First-principles data

r²SCAN run on Co₄GaSe₈(001) slab (#216), 10.0 Å thick film finished: work function = 5.39 eV
r²SCAN+D3(BJ) run on Pd₅SnTe₂ (#139), 2D sheet, 2 monolayers (remark: doubtful) finished: work function = 4.50 eV
rVV10 run on Y₂OBr₂ (#12), 2D sheet, 1-layer slab finished: work function = 4.46 eV
r²SCAN+SOC run on MoAs₂(100) slab (#36), 9.7 Å thick film finished: work function = 4.16 eV
LDA run on IrRh₂Zn(100) slab (#139), 7.6 Å thick film finished: work function = 5.36 eV
r²SCAN run on RhAuIn₄, (101)-oriented film, film thickness ~7 Å, {111}-oriented with respect to the parent cubic axes, Tl in place of the outermost In finished: work function = 4.01 eV
MS1 run on Hf₄AlP(100) slab (#97), 16.3 Å thick film finished: work function = 3.12 eV
BEEF-vdW run on FrSnAs (P63mc), (10-10) surface, 14.6 Å film finished: work function = 3.13 eV
PBEsol run on NbCu₂Zn₃(110) slab (#123), 4.0 Å thick film finished: work function = 4.39 eV
PBEsol run on TiMoC₂(101̄0) slab (#166), 3.5 Å thick film finished: work function = 3.91 eV
r²SCAN run on Mg₅YAg₆(001) slab (#10), 7.1 Å thick film finished: work function = 3.92 eV
mTASK run on Hf₂MoPd(110) slab (#225), 6.9 Å thick film finished: work function = 3.68 eV
r²SCAN run on CuNb₂Se₆, 2D sheet finished: work function = 5.24 eV
HSE06 run on Ag₄Cu(100) slab (#129), 4.3 Å thick film (remark: doubtful: the cell's symmetry or starting geometry may have kept it from a lower structure) finished: work function = 4.13 eV
mBEEF run on HfNbMn₂(110) slab (#225), 6.5 Å thick film (remark: doubtful) finished: work function = 4.33 eV
LDA run on IrCoCuAl, (110)-oriented film, ~8 Å thick, outermost Al replaced by Ru finished: work function = 5.42 eV
PBEsol run on ScAuGa(112̄0) slab (#194), 6.6 Å thick film finished: work function = 4.50 eV
r²SCAN+SOC run on Ti₂MoAl₃(100) slab (#65), 6.1 Å thick film finished: work function = 4.30 eV
rev-vdW-DF2 run on Nb7S12 (C2/m), sheet, 2 layers finished: work function = 6.20 eV
PBEsol run on HfZrTi2N4 (P4mm), (110) surface, 8.8 Å film finished: work function = 2.44 eV
HSEsol run on Ca₃Sn(101̄0) slab (#176), 12.4 Å thick film finished: work function = 2.64 eV
vdW-DF2 run on BaMg₂AgGa(100) slab (#107), 4.7 Å thick film finished: work function = 3.07 eV
r²SCAN+SOC run on Ge₂SbTe₄(110) slab (#12), 3.9 Å thick film finished: work function = 4.74 eV
HSE06 run on ZrPdAg (I4mm), (110) surface, 9.8 Å film finished: work function = 4.17 eV